crystal; space group; method; bare intraband plasma frequency ħω_p [eV]; minimum unscreened ħω_p over polarizations [eV]; lowest volume plasmon energy E_p [eV]; −ε_1/ε_2 at 633 nm; percentage of solar radiation absorbed by an opaque slab [%]; T_lum (film thickness 10 nm) [%]
hexagonal Mg₅Ag₃In; P6₃/mcm, No. 193; r2SCAN; 6.08; 5.94; 10.05; 1.6; 17; 21